| Formula | Method | Remark | Static relative permittivity ε_r |
|---|---|---|---|
| non-crystalline (HfO₂)₀.₇₉₆(Ta₂O₅)₀.₀₇₅(MgO)₀.₁₂₉ | r2SCAN | a learned potential made the glass | 18.4 |
| non-crystalline (In₂O₃)₀.₆₁₃(SiO₂)₀.₃₈₇ | r2SCAN | a learned potential made the glass | 13.3 |
| non-crystalline (Ga₂O₃)₀.₂₆₆(SnO₂)₀.₄₅₆(ZnO)₀.₂₇₈ | r2SCAN | a learned potential made the glass | 13.9 |
| non-crystalline (Al₂O₃)₀.₅₈₄(Ta₂O₅)₀.₁₈₆(HfO₂)₀.₂₃ | r2SCAN | a learned potential made the glass | 12.1 |
| non-crystalline (SiO₂)₀.₆₄₂(Li₂O)₀.₂₁₂(TiO₂)₀.₁₄₅ | r2SCAN | a learned potential made the glass | 7.62 |
| amorphous N37Si30H27O6 at 2.627 g/cm³ | r2SCAN | a learned potential made the glass | 6.78 |
| non-crystalline (In₂O₃)₀.₄₉₆(Al₂O₃)₀.₁₈₅(SnO₂)₀.₃₁₉ | r2SCAN | a learned potential made the glass | 15.1 |
| amorphous As47Se53 | r2SCAN | a learned potential made the glass | 10.9 |
| amorphous Zn65Sn15Al13Ga7 oxide | r2SCAN | a learned potential made the glass | 13.1 |
| amorphous In46Zn30Hf18Sn6 oxide | r2SCAN | a learned potential made the glass | 15.4 |
| non-crystalline HfO₂–ZrO₂ (89 mol% HfO₂, 11 mol% ZrO₂) | r2SCAN | a learned potential made the glass | 19.4 |
| non-crystalline (SiO₂)₀.₉₃₆(La₂O₃)₀.₀₆₄ | r2SCAN | a learned potential made the glass | 6.30 |
| non-crystalline (SiO₂)₀.₅(TeO₂)₀.₅ | r2SCAN | a learned potential made the glass | 11.7 |
| non-crystalline Al₂O₃–La₂O₃ (87 mol% Al₂O₃, 13 mol% La₂O₃) | r2SCAN | a learned potential made the glass | 10.8 |
| non-crystalline Si₇₃C₂₀H₇ (mass density 2.381 g cm⁻³) | r2SCAN | a learned potential made the glass | 16.4 |
| non-crystalline (SiO₂)₀.₅₈₄(MgO)₀.₂₀₅(Al₂O₃)₀.₀₈₁(ZnO)₀.₁₃ | r2SCAN | a learned potential made the glass | 6.60 |
| non-crystalline (Ta₂O₅)₀.₃₇(TiO₂)₀.₄₉₃(HfO₂)₀.₁₃₇ | r2SCAN | a learned potential made the glass | 22.3 |
| non-crystalline (In₂O₃)₀.₇₈₆(SiO₂)₀.₁₀₇(ZnO)₀.₁₀₇ | r2SCAN | a learned potential made the glass | 15.8 |
| non-crystalline (HfO₂)₀.₃₈₈(ZrO₂)₀.₃₆₂(La₂O₃)₀.₁₃₁(Nb₂O₅)₀.₁₁₉ | r2SCAN | a learned potential made the glass | 21.7 |
| amorphous Sn68Ge19In13 oxide | r2SCAN | a learned potential made the glass | 13.4 |
| non-crystalline (Al₂O₃)₀.₄₆(La₂O₃)₀.₁₂₇(MgO)₀.₂₂₂(TiO₂)₀.₁₉ | r2SCAN | a learned potential made the glass | 12.5 |
| amorphous Sn43In33Ga24 oxide | r2SCAN | a learned potential made the glass | 15.4 |
| non-crystalline (HfO₂)₀.₇₁(TiO₂)₀.₂₉ | r2SCAN | a learned potential made the glass | 21.4 |
| non-crystalline (SiO₂)₀.₇₆₂(CaO)₀.₁₈(Y₂O₃)₀.₀₅₈ | r2SCAN | a learned potential made the glass | 6.33 |